## rhombohedral Ba<sub>2</sub>CdTeO<sub>6</sub> [R-3], +2.4% biaxial strain in the (0001) plane
GGA-PBEsol results
min. optical phonon freq. at Γ (imag. as negative): 82.28 1/cm
ε<sub>∞</sub> (isotropic average): 4.834
directionally averaged long-wavelength refractive index: 2.199

## Cu3Au-type Pd<sub>3</sub>Sn, +1% biaxial strain in the (110) plane
r²SCAN results
min. optical phonon freq. at Γ (imag. as negative): 98.61 1/cm

## Pb6SSe5 [C2/m]
GFN1-xTB (tight binding) results
min. optical phonon freq. at Γ (imag. as negative): -68.14 1/cm

## tetragonal zinc gallium telluride ZnGa<sub>2</sub>Te<sub>4</sub> [P-42m]
MACE-MPA-0 (machine-learned potential) results
min. optical phonon freq. at Γ (imag. as negative): 51.90 1/cm

## trigonal intermetallic Ba<sub>3</sub>Zn<sub>2</sub> [P-3m1]
GGA-PBEsol results
min. optical phonon freq. at Γ (imag. as negative): 49.13 1/cm

## 1T-ZrTe2 [P-3m1], +1% uniaxial strain along [11-20]
HSE06+D3(BJ) results
min. optical phonon freq. at Γ (imag. as negative): 108.8 1/cm

## rhombohedral magnesium cadmium zinc sulfide MgCd<sub>2</sub>ZnS<sub>4</sub> [R3m]
HSE results
min. optical phonon freq. at Γ (imag. as negative): 37.25 1/cm

## hexagonal magnesium molybdenum nitride MgMoN<sub>2</sub> [P6<sub>3</sub>/mmc], +2.4% biaxial strain in the (11-20) plane
PET-OMat-S (machine-learned potential) results
min. optical phonon freq. at Γ (imag. as negative): 103.4 1/cm
average lattice thermal conductivity at room temperature: 36.31 W/m·K
phonon thermal conductivity κ<sub>ph</sub> in the plane normal to c at room temperature: 46.67 W/m·K
κ<sub>L</sub> along the c axis at room temperature: 15.58 W/m·K
Tr(κ<sub>L</sub>)/3 at room temperature with zero isotopic mass variance: 42.07 W/m·K

## orthorhombic Ta<sub>2</sub>NbAsP<sub>2</sub> [Amm2], -1% uniaxial strain along [001]
MACE-MPA-0 (machine-learned potential) results
min. optical phonon freq. at Γ (imag. as negative): 90.38 1/cm

## rhombohedral zinc silver boride Zn<sub>2</sub>AgB [R3m]
GGA-PBEsol results
min. optical phonon freq. at Γ (imag. as negative): 75.32 1/cm

## rhombohedral Cd<sub>3</sub>Hg<sub>2</sub>S<sub>4</sub>Se [R3m]
GGA-PBEsol results
min. optical phonon freq. at Γ (imag. as negative): 21.65 1/cm

## rhombohedral Mg<sub>6</sub>SeTe<sub>5</sub> [R3]
PBE0 results
min. optical phonon freq. at Γ (imag. as negative): 43.44 1/cm

## tetragonal nickel boride Ni<sub>2</sub>B [I4/mcm]
PET-MAD-S 1.6 (machine-learned potential) results
min. optical phonon freq. at Γ (imag. as negative): 127.2 1/cm

## monoclinic intermetallic Zr<sub>2</sub>CrMn<sub>2</sub>Fe [C2/m]
GGA-PBEsol results
remark: doubtful
min. optical phonon freq. at Γ (imag. as negative): 156.6 1/cm

## Sr6CuN [C2/m]
r²SCAN results
min. optical phonon freq. at Γ (imag. as negative): 51.37 1/cm

## monoclinic intermetallic NiPt<sub>2</sub>Au<sub>9</sub> [C2/m], -1.5% biaxial strain in the (001) plane
GGA-PBEsol results
min. optical phonon freq. at Γ (imag. as negative): 34.24 1/cm